Computed values

* trigonal Sn2CGe in P3m1, trigonal: DFT (r2SCAN) frequency of the lowest Γ-point optical mode (negative values denote imaginary frequencies) 51.84 cm-1
* platinum ditelluride, freestanding sheet, biaxial in-plane strain ε = +1%: DFT (PBEsol) frequency of the lowest Γ-point optical mode (negative values denote imaginary frequencies) 130.7 cm-1